[HSE] orthorhombic Al3 In1 P2 Sb2 [No. 35], neutral Al on the In site, 32-atom host supercell: mean outward shift of the defect site's first shell of neighbours = -0.132 Å, largest shift of a host atom = 0.134 Å
[GGA-PBEsol] orthorhombic Co2 Ni5 Pd1 [No. 55], neutral Pd on the Co site, 32-atom host supercell: mean outward shift of the defect site's first shell of neighbours = 0.053 Å, largest shift of a host atom = 0.083 Å
[r²SCAN] GaAl3AsSb3 [P3m1], neutral Sb-on-As antisite, 32-atom cell: mean outward shift of the defect site's first shell of neighbours = 0.119 Å, largest shift of a host atom = 0.178 Å
[r²SCAN] Zr3Ta5C8 [Cm], neutral C vacancy (site 6 of 8), 48-atom cell: mean outward shift of the defect site's first shell of neighbours = 0.115 Å, largest shift of a host atom = 0.157 Å
[r²SCAN] orthorhombic As6 Ga7 In1 P2 [No. 35], neutral missing As atom (site 2 of 3), 32-atom host supercell: mean outward shift of the defect site's first shell of neighbours = -0.185 Å, largest shift of a host atom = 0.980 Å
[r²SCAN] monoclinic Al4 As3 In4 Sb5 [No. 8], neutral As on the Al site (next to 1 As and 3 Sb), 32-atom host supercell: mean outward shift of the defect site's first shell of neighbours = 0.114 Å, largest shift of a host atom = 0.205 Å
[r²SCAN] monoclinic ordered Sn0.25Ge0.75O2 [No. 10], neutral missing O atom (site 3 of 4), 48-atom host supercell: mean outward shift of the defect site's first shell of neighbours = -0.007 Å, largest shift of a host atom = 0.180 Å
[r²SCAN] orthorhombic Ba3 O9 Ti2 Zr1 [No. 38], neutral missing O atom (next to 2 Ti), 30-atom host supercell: mean outward shift of the defect site's first shell of neighbours = 0.078 Å, largest shift of a host atom = 0.079 Å
[r²SCAN] cubic Cr4 Ge1 Se8 [No. 216], neutral Se on the Cr site, 26-atom host supercell: mean outward shift of the defect site's first shell of neighbours = 0.091 Å, largest shift of a host atom = 0.120 Å
[r²SCAN] rhombohedral Ga1 Ni1 Ru2 Sc4 [No. 166], neutral missing Ga atom, 32-atom host supercell (remark: doubtful: the result may have an error that comes from the set-up or the analysis): mean outward shift of the defect site's first shell of neighbours = -0.026 Å
[r²SCAN] cubic N1 Ti3 Zn2 [No. 213], neutral missing Zn atom, 24-atom host supercell: mean outward shift of the defect site's first shell of neighbours = 0.013 Å, largest shift of a host atom = 0.087 Å
[r²SCAN] monoclinic Ge6 Hf1 Ti1 W1 [No. 3], neutral missing Ge atom (next to 5 Ge, 1 Hf, 1 Ti and 3 W), 36-atom host supercell: mean outward shift of the defect site's first shell of neighbours = -0.058 Å, largest shift of a host atom = 0.416 Å
[r²SCAN] monoclinic Al2 Cu9 Sc1 [No. 12], neutral missing Al atom, 36-atom host supercell: mean outward shift of the defect site's first shell of neighbours = 0.004 Å, largest shift of a host atom = 0.178 Å
[r²SCAN] monoclinic Hg7 Se3 Te5 Zn1 [No. 8], neutral missing Hg atom (site 4 of 7), 48-atom host supercell: mean outward shift of the defect site's first shell of neighbours = -0.311 Å, largest shift of a host atom = 0.347 Å
[r²SCAN] rhombohedral Ga2 Pt2 Sc1 Zn2 [No. 166], neutral Zn on the Sc site, 28-atom host supercell: mean outward shift of the defect site's first shell of neighbours = -0.036 Å, largest shift of a host atom = 0.099 Å
[GGA-PBEsol] Zn7Se6Te [Imm2], neutral Se vacancy (site 3 of 3), 28-atom cell: mean outward shift of the defect site's first shell of neighbours = -0.202 Å, largest shift of a host atom = 0.740 Å
[r²SCAN] rhombohedral Be3 Cd1 S7 Zn3 [No. 160], neutral missing Zn atom (site 2 of 3), 42-atom host supercell: mean outward shift of the defect site's first shell of neighbours = -0.081 Å, largest shift of a host atom = 0.132 Å
[r²SCAN] monoclinic ordered GaP0.625Sb0.375 [No. 6], neutral P on the Ga site (site 7 of 8), 32-atom host supercell: mean outward shift of the defect site's first shell of neighbours = 0.092 Å, largest shift of a host atom = 0.276 Å
[r²SCAN] rhombohedral C5 Hf2 Nb2 Ti1 [No. 160], neutral missing Hf atom (site 1 of 2), 40-atom host supercell: mean outward shift of the defect site's first shell of neighbours = 0.075 Å, largest shift of a host atom = 0.084 Å
[r²SCAN] tetragonal Ag5 Pt4 [No. 139], neutral Ag on the Pt site, 27-atom host supercell: mean outward shift of the defect site's first shell of neighbours = 0.009 Å, largest shift of a host atom = 0.046 Å
[HSE] tetragonal ordered Sc0.2Al0.8N [No. 119], neutral missing Sc atom, 50-atom host supercell: mean outward shift of the defect site's first shell of neighbours = 0.118 Å, largest shift of a host atom = 0.157 Å
[r²SCAN] tetragonal Ag1 Mg6 Rh1 [No. 139], neutral Rh on the Mg site (13-fold site), 72-atom host supercell: mean outward shift of the defect site's first shell of neighbours = -0.093 Å, largest shift of a host atom = 0.192 Å
[r²SCAN] orthorhombic Cs2 Te3 [No. 71], neutral missing Te atom (4-fold site), 35-atom host supercell: mean outward shift of the defect site's first shell of neighbours = 0.135 Å, largest shift of a host atom = 0.216 Å
[r²SCAN] Fr2AsP2 [Fmmm], neutral Fr vacancy (8-fold site), 30-atom cell: mean outward shift of the defect site's first shell of neighbours = 0.072 Å, largest shift of a host atom = 0.215 Å
[r²SCAN] orthorhombic B4 La3 [No. 71], neutral missing B atom (site 2 of 2), 35-atom host supercell: mean outward shift of the defect site's first shell of neighbours = 0.244 Å, largest shift of a host atom = 0.264 Å
[r²SCAN] tetragonal Al3 Cu2 Ir1 [No. 123], neutral Ir on the Cu site, 24-atom host supercell: mean outward shift of the defect site's first shell of neighbours = 0.007 Å, largest shift of a host atom = 0.052 Å
[r²SCAN] rhombohedral Ag2 Ba4 Ga1 [No. 166], neutral missing Ba atom (13-fold site), 28-atom host supercell: mean outward shift of the defect site's first shell of neighbours = -0.055 Å, largest shift of a host atom = 0.396 Å
[r²SCAN] La3HfSb5 [P63/mcm], neutral La vacancy, 36-atom cell: mean outward shift of the defect site's first shell of neighbours = -0.001 Å, largest shift of a host atom = 0.196 Å
[r²SCAN] tetragonal Ba1 Cu5 P2 Pd1 [No. 123], neutral P on the Pd site, 36-atom host supercell: mean outward shift of the defect site's first shell of neighbours = -0.094 Å, largest shift of a host atom = 0.197 Å
[r²SCAN] tetragonal Al4 Co1 Rh2 [No. 123], neutral Co on the Rh site (site 2 of 2), 28-atom host supercell: mean outward shift of the defect site's first shell of neighbours = -0.082 Å, largest shift of a host atom = 0.085 Å
[r²SCAN] tetragonal Al4 Mo11 Nb1 [No. 121], neutral missing Mo atom (site 3 of 3), 32-atom host supercell: mean outward shift of the defect site's first shell of neighbours = -0.003 Å, largest shift of a host atom = 0.080 Å
[r²SCAN] hexagonal Co3 Ru3 W2 [No. 187], neutral missing W atom (site 1 of 2), 24-atom host supercell: mean outward shift of the defect site's first shell of neighbours = -0.038 Å, largest shift of a host atom = 0.065 Å